Crystal  Space group  Theory  Computed least direct gap [eV]
cubic Cu3LiS4Si  P-43m  HSE06  2.52